At the r²SCAN+rVV10 level, K2CaCeSe4 (P2/m, monoclinic) shows an energy separation ΔE to the next valence band of 0.03 eV.